{"formula": "clean (0001) facet of Ru", "case": "reaction Hf(NMe2)4 → C8H23HfN4* + H* (by C-H scission; Hf(NMe2)4 = tetrakis(dimethylamido)hafnium) at a full inhibitor layer of CF3COOH (bound by CF3COOH → C2O2F3* + ½ H2; 6.3 per nm²), less one molecule per cell,, lateral cell area: 1.57 nm²", "xc": "r2SCAN+rVV10", "q_Bader of the reacting Ru atom at the transition state [e]": 0.04, "q_Bader of the reacting C atom at the transition state [e]": 0.56, "q_Bader of the reacting H atom at the transition state [e]": -0.15}